Ti$_{4}$Ir$_{3}$ [I4/mmm, no. 139] was studied in r2SCAN meta-GGA, where its spin polarization P of the electric current (P < 0 for minority spin) equals -4 %, its smallest principal plasma frequency equals 2.62 eV, its ω$_{p}$ (maximum over directions) equals 3.54 eV, its ρλ equals 15.6 10⁻¹⁶ Ω m², its ρλ figure of merit along the optimum axis equals 13.3 10⁻¹⁶ Ω m² and its highest ρλ among the transport axes equals 23.8 10⁻¹⁶ Ω m².